Computed values

Compound  Space group  Case  Method  Remark  Surface formation energy [J/m²]
NiAuSnSb  P3m1, No. 156  (11-20) slab, d_slab = 6.2 Å  HSE  doubtful: it includes the strain energy of another functional's geometry  0.88
GaAl2PSb2  Cm, No. 8  (010) slab, d_slab = 10.5 Å  HSE  -  0.64